Simulation summary

## PdGeSe3 (space group C2/m, #12), Sb on the Se site (Sb_Se) (site 1 of 3), 1 in 18
r²SCAN+rVV10 results
substitution energy: 1.3 eV

## Li-Nb-Fe-Sn compound LiNbFeSn (space group F-43m, #216), Co on the Fe site (Co_Fe), 1 in 8
AM05 results
remark: doubtful
net spin moment of the cell: 0.301 μB
largest spin moment on one atom: 0.093 μB

## NbMoS4 (niobium molybdenum sulfide) (space group Cm, #8), two-dimensional structure, 1 layer
r²SCAN+D3(BJ) results
energy of formation: -1.1 eV per atom

## Sc6SiTe5 (010) (space group C2/m, #12), 12.2 Å film
DFT-r2SCAN results
mean distance to the nearest neighbour: 2.737 Å
distance between the film's outermost nuclei: 10.69 Å
shortest distance between two atoms: 2.550 Å

## InGa3Se3S (space group Pm, #6)
r²SCAN+D4+SOC results
hole mass (harmonic mean over directions): 0.367 m_e

## Fe4Al3B2 (iron aluminum boride) (space group P4/mmm, #123), Pt on the Fe site (Pt_Fe) (14-fold site), 1 in 16
DFT-r2SCAN results
substitution energy: -0.6 eV

## PtCu4 (space group I4/mmm)
optB88-vdW results
remark: doubtful: it includes the strain energy of another functional's geometry
energy of formation: 0.0 eV per atom

## BaZnSeS (space group P2/m, #10)
MACE-MPA-0 (machine-learned potential) results
volume: 35 Å³ per atom